DFT results

Task: estimate the r2SCAN+rVV10 result for a free-standing (110) film of 6 cation layers cut from rutile (P42/mnm) SnO2 (2×1 cell, bare, doped with 1 Ti for Sn per 43 Å² cell, dopants in the second cation layer) (remark: not checked against measurements).
Answer: solution energy (taking up rutile TiO2 and giving off rutile SnO2) 0.263 eV per Ti and change in vacuum-level offset upon doping (face nearer the dopants minus far face) 0.15 eV